Computed values

Within PET-OMat-S (machine-learned potential), Co4PtNi4 (I4/mmm, No. 139) is found to have a shear modulus (Hill average) of 98.66 GPa, a Young's modulus (Hill average) of 252.6 GPa, an elastic constant C11 of 345.5 GPa, an elastic constant C12 of 79.54 GPa, an elastic constant C13 of 151.7 GPa and an elastic constant C33 of 268.0 GPa.